A free-standing 2D crystal of Sn₂ZrS₆ was studied in DFT (PBEsol), where its unit-cell parameter a equals 3.633 Å, its b-axis lattice constant equals 19.02 Å, its nearest-neighbor distance averaged over all atoms equals 2.553 Å and its thickness between the outermost atoms equals 2.974 Å.
Within PBE+U, BaNd2Mn2O7 (space group I4/mmm) is found to have a unit-cell parameter a of 3.962 Å and a unit cell dimension c of 20.56 Å.